DFT results

Formula & Case & Functional & Remark & Quadrupole coupling C_Q of ¹⁷O [MHz] & Field-gradient asymmetry η \\
\hline
reduced-density amorphous InGaZnO4 (ρ = 4.75 g cm⁻³) & O atom (bonded to 1 In, 1 Ga and 2 Zn; 3.96 Å from the defect) at an O vacancy (charge 0; the missing O was bonded to 2 In, 1 Ga and 1 Zn; nearest metals Zn at 1.8 Å, Ga at 1.9 Å, In at 2.6 Å, In at 2.6 Å and Ga at 3.3 Å) & DFT (r2SCAN) & such values missed their lab check; a learned potential made the glass & -2.71 & 0.25 \\